{"formula": "Cu3AsS4", "sg": "I-42m, tetragonal", "xc": "the study of doping limits (r²SCAN, against HSE06's band edges)", "p-type doping limit above the valence-band top [eV]": -1.17, "n-type doping limit below the conduction-band bottom [eV]": 0.14}
{"formula": "rock-salt CaTe", "sg": "Fm-3m, cubic", "xc": "the study of doping limits (r²SCAN+rVV10, against HSE06's band edges)", "p-type doping limit above the valence-band top [eV]": -0.63, "n-type doping limit below the conduction-band bottom [eV]": -1.17, "higher doping limit [eV]": -0.63}
{"formula": "BaHgSe2", "sg": "Cmc21, orthorhombic", "xc": "the study of doping limits (r²SCAN, against HSE06's band edges)", "p-type doping limit above the valence-band top [eV]": 0.36, "n-type doping limit below the conduction-band bottom [eV]": 0.55, "lower doping limit [eV]": 0.36}
{"formula": "Ga3BO6", "sg": "Pnma, orthorhombic", "xc": "the study of doping limits (r²SCAN, against HSE06's band edges)", "p-type doping limit above the valence-band top [eV]": 0.88, "n-type doping limit below the conduction-band bottom [eV]": 0.50}
{"formula": "Li3Ga2N3", "sg": "P3m1", "xc": "the study of doping limits (r²SCAN, against HSE06's band edges)", "p-type doping limit above the valence-band top [eV]": 1.47, "n-type doping limit below the conduction-band bottom [eV]": 0.20, "lower doping limit [eV]": 0.20}
{"formula": "PbBe3O4", "sg": "P-62c, hexagonal", "xc": "the study of doping limits (r²SCAN, against HSE06's band edges)", "p-type doping limit above the valence-band top [eV]": 0.83}
{"formula": "ordered IrSb1.5As1.5", "sg": "R-3, rhombohedral", "xc": "the study of doping limits (r²SCAN+rVV10, against HSE06's band edges)", "p-type doping limit above the valence-band top [eV]": -1.09, "n-type doping limit below the conduction-band bottom [eV]": -0.17}
{"formula": "Si5O4Se6", "sg": "C2221, orthorhombic", "xc": "the study of doping limits (r²SCAN, against HSE06's band edges)", "p-type doping limit above the valence-band top [eV]": -1.18}
{"formula": "Cs6CaGe8", "sg": "Pa-3", "xc": "the study of doping limits (r²SCAN, against HSE06's band edges)", "p-type doping limit above the valence-band top [eV]": 1.23}
{"formula": "NaSrP", "sg": "P-62m", "xc": "the study of doping limits (r²SCAN+rVV10, against HSE06's band edges)", "p-type doping limit above the valence-band top [eV]": -0.29, "n-type doping limit below the conduction-band bottom [eV]": -0.09}
{"formula": "Zn3Al2GeSe8", "sg": "P-4", "xc": "the study of doping limits (r²SCAN+rVV10, against HSE06's band edges)", "p-type doping limit above the valence-band top [eV]": 0.62, "n-type doping limit below the conduction-band bottom [eV]": 0.62, "lower doping limit [eV]": 0.62}
{"formula": "ordered In0.5Ga0.5N", "sg": "P-4m2, tetragonal", "xc": "the study of doping limits (r²SCAN, against HSE06's band edges)", "p-type doping limit above the valence-band top [eV]": 0.05}
{"formula": "TiSi11N16", "sg": "Pm, monoclinic", "xc": "the study of doping limits (r²SCAN, against HSE06's band edges)", "p-type doping limit above the valence-band top [eV]": -0.09, "n-type doping limit below the conduction-band bottom [eV]": -0.45}
{"formula": "loellingite FeAs2", "xc": "the study of doping limits (r²SCAN, against HSE06's band edges)", "p-type doping limit above the valence-band top [eV]": 0.03, "n-type doping limit below the conduction-band bottom [eV]": -0.63}
{"formula": "ordered Cd0.4Zn0.6Se0.6S0.4", "sg": "P21, monoclinic", "xc": "the study of doping limits (r²SCAN, against HSE06's band edges)", "p-type doping limit above the valence-band top [eV]": -0.35, "n-type doping limit below the conduction-band bottom [eV]": -0.39, "higher doping limit [eV]": -0.35}
{"formula": "Ca3TeSeS", "sg": "Imm2, orthorhombic", "xc": "the study of doping limits (r²SCAN+rVV10, against HSE06's band edges)", "p-type doping limit above the valence-band top [eV]": -0.59, "n-type doping limit below the conduction-band bottom [eV]": -1.12, "higher doping limit [eV]": -0.59}
{"formula": "ordered MgSe0.5S0.5", "sg": "P4/mmm, tetragonal", "xc": "the study of doping limits (r²SCAN, against HSE06's band edges)", "p-type doping limit above the valence-band top [eV]": 0.15, "n-type doping limit below the conduction-band bottom [eV]": -0.12, "higher doping limit [eV]": 0.15}
{"formula": "Cs2O", "sg": "P-3m1, trigonal", "xc": "the study of doping limits (r²SCAN+rVV10, against HSE06's band edges)", "p-type doping limit above the valence-band top [eV]": 0.21, "n-type doping limit below the conduction-band bottom [eV]": -0.53}
{"formula": "CsCaSb", "sg": "P4/nmm", "xc": "the study of doping limits (r²SCAN+rVV10, against HSE06's band edges)", "p-type doping limit above the valence-band top [eV]": 0.00, "n-type doping limit below the conduction-band bottom [eV]": -0.45, "higher doping limit [eV]": 0.00}
{"formula": "ordered GeSe0.5S0.5", "sg": "R3m, rhombohedral", "xc": "the study of doping limits (r²SCAN+rVV10, against HSE06's band edges)", "p-type doping limit above the valence-band top [eV]": -0.56, "n-type doping limit below the conduction-band bottom [eV]": 0.55}
{"formula": "hexagonal GaTe", "sg": "P63/mmc, hexagonal", "xc": "the study of doping limits (r²SCAN+rVV10, against HSE06's band edges)", "p-type doping limit above the valence-band top [eV]": -1.08}
{"formula": "PbMg2O4", "sg": "P4122, tetragonal", "xc": "the study of doping limits (r²SCAN, against HSE06's band edges)", "p-type doping limit above the valence-band top [eV]": 1.36, "n-type doping limit below the conduction-band bottom [eV]": -0.11}
{"formula": "Nb2O5", "sg": "C2/c, monoclinic", "xc": "the study of doping limits (r²SCAN, against HSE06's band edges)", "p-type doping limit above the valence-band top [eV]": 1.69}
{"formula": "ordered CuGa0.5Al0.5O2", "sg": "C2/m, monoclinic", "xc": "the study of doping limits (r²SCAN, against HSE06's band edges)", "p-type doping limit above the valence-band top [eV]": -0.76, "n-type doping limit below the conduction-band bottom [eV]": 1.13}
{"formula": "WBTe3", "sg": "P-3m1, trigonal", "xc": "the study of doping limits (r²SCAN+rVV10, against HSE06's band edges)", "p-type doping limit above the valence-band top [eV]": -1.06, "n-type doping limit below the conduction-band bottom [eV]": -0.27}
{"formula": "Ba4GeP4", "sg": "P-43n, cubic", "xc": "the study of doping limits (r²SCAN, against HSE06's band edges)", "p-type doping limit above the valence-band top [eV]": 0.24, "n-type doping limit below the conduction-band bottom [eV]": 0.16}
{"formula": "SrHgS2", "sg": "R-3m, rhombohedral", "xc": "the study of doping limits (r²SCAN, against HSE06's band edges)", "p-type doping limit above the valence-band top [eV]": 0.20, "n-type doping limit below the conduction-band bottom [eV]": 0.27, "lower doping limit [eV]": 0.20}
{"formula": "defect chalcopyrite ZnGa2Se4", "xc": "the study of doping limits (r²SCAN+rVV10, against HSE06's band edges)", "p-type doping limit above the valence-band top [eV]": 0.64, "n-type doping limit below the conduction-band bottom [eV]": 0.52, "lower doping limit [eV]": 0.52}
{"formula": "Ca3Y2Te6", "sg": "C2/m, monoclinic", "xc": "the study of doping limits (r²SCAN+rVV10, against HSE06's band edges)", "p-type doping limit above the valence-band top [eV]": 0.70, "n-type doping limit below the conduction-band bottom [eV]": -0.25, "lower doping limit [eV]": -0.25}
{"formula": "Tb(SH)3", "sg": "P63/m, hexagonal", "xc": "the study of doping limits (r²SCAN, against HSE06's band edges)", "p-type doping limit above the valence-band top [eV]": 0.25}
{"formula": "jeppeite (K2Ti6O13)", "sg": "C2/m, monoclinic", "xc": "the study of doping limits (r²SCAN, against HSE06's band edges)", "p-type doping limit above the valence-band top [eV]": 1.70, "n-type doping limit below the conduction-band bottom [eV]": -0.26}
{"formula": "YBiSc2S6", "sg": "R3, rhombohedral", "xc": "the study of doping limits (r²SCAN, against HSE06's band edges)", "p-type doping limit above the valence-band top [eV]": 0.21, "n-type doping limit below the conduction-band bottom [eV]": 0.88, "higher doping limit [eV]": 0.88}